Computed values

| compound | space group | case | theory | result |
|---|---|---|---|---|
| Al3CuAs2Se2 | P-4m2 | - | r²SCAN | dE_g/dT at 300 K -0.36 meV/K; zero-point renormalisation (ZPR) of Eg -66 meV; total bandgap shift (zero-point + thermal) at 300 K -116 meV; Eg(300 K) − Eg(0 K) -50 meV; average electronic permittivity εel 7.60 |
| iron cobaltite | Imma | - | r2SCAN+U | average on-site force constant of Co 316 N/m; average on-site force constant of Fe 258 N/m; average on-site force constant of O 229 N/m |
| IrBaSbO6 | P312 | - | r2SCAN and HSE06 | clamped-ion dielectric permittivity ε(∞) 4.16; vibrational part of the static dielectric constant 6.87; optical index n 2.04; double refraction 0.353; sub-gap reflectivity R 0.117; electronic part of the polarisability (αel) 17.2 Å³ per formula unit |
| YCl3 | C2/m | at 300 K | r2SCAN+rVV10 | cutoff frequency for 50% of the phonon heat transport 34 1/cm; cutoff frequency for 90% of the phonon heat transport 106 1/cm |